According to VASP (HSE06 single points, Freysoldt), three-coordinated O vacancy next to the Mg dopant in the HfO2 layer of a HfO2 (4 nm)/SiO2 (2.7 nm) stack has a binding energy of 1.87 eV, a memory window of 2.90 V, a log10 of the retention time in s of 2.39 and a log10 of the erase time in s of -3.48.